Computed values

Within LDA, ScSbSe2Te [R3m] is found to have a lowest optical-branch frequency at the BZ center (negative for an imaginary mode) of 52.49 cm⁻¹.

Ni9Fe [P-6m2] was studied in EAM (force field), where its lowest optical-branch frequency at the BZ center (negative for an imaginary mode) equals 36.84 cm⁻¹.

HfSe2 [P42/nmc] was studied in SevenNet-l3i5 (machine-learned potential), where its lowest optical-branch frequency at the BZ center (negative for an imaginary mode) equals 29.47 cm⁻¹.

Al3PAs2 [Imm2] was studied in PBE, where its lowest optical-branch frequency at the BZ center (negative for an imaginary mode) equals 96.24 cm⁻¹.

Within Tersoff (force field), wurtzite Si0.5Ge0.5 (+1.2% isotropic strain within the (0001) plane) is found to have a lowest optical-branch frequency at the BZ center (negative for an imaginary mode) of 123.1 cm⁻¹.

Within PET-OMat-S (machine-learned potential), Ti4ZnGaC2 [P-6m2] is found to have a lowest optical-branch frequency at the BZ center (negative for an imaginary mode) of 76.90 cm⁻¹.

Within PBE, In2GeHfO7 [Cm] is found to have a lowest optical-branch frequency at the BZ center (negative for an imaginary mode) of 79.22 cm⁻¹.

Fe3TeO6 [R3] was studied in SevenNet-l3i5 (machine-learned potential), where its lowest optical-branch frequency at the BZ center (negative for an imaginary mode) equals 113.5 cm⁻¹.

Hf2ZnMgO6 [R3] was studied in r2SCAN+rVV10, where its lowest optical-branch frequency at the BZ center (negative for an imaginary mode) equals 119.4 cm⁻¹.

Within PBE, wurtzite MgTe [P63mc] (+0.8% uniaxial strain along [0001]) is found to have a lowest optical-branch frequency at the BZ center (negative for an imaginary mode) of 39.67 cm⁻¹, an average electronic part of the relative permittivity of 5.540, an isotropically averaged refractive index n(λ → ∞) of 2.354 and a refractive index difference ne − no of 0.025.

Ge6SSe5 [C2/m] was studied in PET-OMat-S (machine-learned potential), where its lowest optical-branch frequency at the BZ center (negative for an imaginary mode) equals -114.3 cm⁻¹.

Within PET-MAD-S 1.6+D3(BJ) (machine-learned potential), KAu3S2 [C2/m] (remark: doubtful: it relaxed to a cell whose proportions differ from the given one's by over 8%) is found to have a lowest optical-branch frequency at the BZ center (negative for an imaginary mode) of 24.23 cm⁻¹.